Calculated properties

Calculations on trigonal W2Pb2S5Se3 [P3m1] (under 0.5 GPa pressure) with r2SCAN+rVV10 yield a change in cell volume of -1.401 %.
Calculations on monoclinic VNi5 [C2/m] with HSE06 hybrid DFT yield an average DOS within approximately ±0.2 eV of the Fermi level of 0.512 states/eV per atom.
With DFT-LDA, we obtain for K2WCl4I2 [I4/mmm] (remark: without LO-TO splitting) a highest-frequency Γ mode without LO–TO splitting of 348 cm^-1.
With MACE-MPA-0 (machine-learned potential), we obtain for tetragonal Y5OSe4 [I4/m] a mean atomic volume of 22.2 Å^3/atom.